G0W0@ωB97X-D3(BJ)//ωB97X-D3(BJ) gives gaseous MoO2(OMe)2 (name: dimethoxodioxomolybdenum) (remark: not checked against measurements) an electron binding energy of occupied level 7, numbered downward from the highest with degenerate levels taken together of 16.0 eV, an electron binding energy of occupied level 8, numbered downward from the highest with degenerate levels taken together of 16.1 eV, an electron binding energy of occupied level 9, numbered downward from the highest with degenerate levels taken together of 16.2 eV, an electron binding energy of occupied level 10, numbered downward from the highest with degenerate levels taken together of 16.6 eV, an electron binding energy of occupied level 11, numbered downward from the highest with degenerate levels taken together of 22.7 eV and an electron binding energy of occupied level 12, numbered downward from the highest with degenerate levels taken together of 27.9 eV.